(110)-oriented BaTiO3/BaZrO3 perovskite superlattice, 2 and 2 cation planes in turn, stress-free, space group Pma2, pseudocubic axes a ≤ b / r2SCAN+rVV10 (remark: not checked against measurements) / lattice constant a 4.072 Å / lattice constant b 4.072 Å / lattice constant c 4.171 Å / volume per formula unit 69.17 Å³ / mean bond angle at the anions that join octahedra 175.7 degrees / largest deviation of a cell angle from 90° 0.1 degrees
rock salt AlN with B on 4.17% of the cation sites and Gd on 4.17% of the cation sites, stress-free, one quasi-random Al44B2Gd2N48 cell / r²SCAN (remark: not checked against measurements) / lattice constant a 4.107 Å